DFT results

Compound	Space group	Method	Remark	Result
orthorhombic Ca2Au4Al5	No. 69	DFT (r2SCAN)	-	interband contribution to ε_2 at 3 eV 10; interband contribution to ε_2 at 5 eV 4.8
monoclinic CeU2O7	No. 12	r2SCAN+U	-	d_NN(U–O) 2.07 Å; d_NN(Ce–O) 2.29 Å
cubic EuSc2O4	No. 227	DFT (r2SCAN)	-	theoretical energy band gap 0.20 eV
orthorhombic Sc2Ru2In	No. 71	DFT (r2SCAN)	-	real part of the dielectric function at 633 nm -1.3; optical dielectric constant (imaginary part, 633 nm) 22
AgCrF6	P-1	r2SCAN+U+rVV10	-	d_NN(Cr–F) 1.78 Å; d_NN(Ag–F) 2.09 Å
YHCl2	P63/mmc	r2SCAN+rVV10	-	zz component of the Cl electric-field-gradient tensor in its principal axis system 0.58 ×10²¹ V/m²; Cl-site field-gradient asymmetry parameter 0.00; magnitude of C_Q(Cl) 1.14 MHz; position of the highest-frequency peak in the chlorine NQR spectrum 0.568 MHz
rhombohedral ScZr4Pt5Sn5	No. 160	DFT (r2SCAN)	-	plasma energy ħω_p 1.40 eV; √⟨v_F²⟩ 2.35 ×10⁵ m/s; resistivity–mean free path product (ρλ) 61.1 ×10⁻¹⁶ Ω m²; lowest plasma frequency ω_p 1.03 eV; maximum plasma energy ħω_p 1.56 eV; ρ_0λ along the best axis 49.5 ×10⁻¹⁶ Ω m²
monoclinic Sr3AlGe3	No. 12	DFT (r2SCAN)	-	ΔE_f -0.62 eV/atom
orthorhombic Cs2Ag2TiTe4	No. 21	r2SCAN+rVV10 shifted to the HSE06 gap	-	theoretical absorption onset relative to the band gap 0.60 eV; threshold energy for direct absorption of 10 per micrometer 2.43 eV; direct optical absorption coefficient α at λ = 589 nm 0.62 per μm; theoretical maximum power conversion efficiency of a 0.5 μm thick solar cell from direct absorption 14.1 %
orthorhombic Nb2Mn4Si5	No. 72	DFT (r2SCAN)	metallic, and in good metals electrons carry most of the heat	Pugh's ductility index (B/G) 1.51; longitudinal sound velocity v_L 6.85 km s⁻¹; transverse speed of sound 4.07 km s⁻¹; mean sound speed 4.50 km s⁻¹; Debye temperature (Θ_D) 567 K; amorphous limit of the lattice thermal conductivity 1.5 W m⁻¹ K⁻¹
Sc2CuGe	P21/m	DFT (r2SCAN)	-	elastic constant C46 -2.2 GPa
tetragonal PuPd6Au	No. 123	DFT (r2SCAN)	-	ρλ figure of merit along the worst transport axis 22.2 ×10⁻¹⁶ Ω m²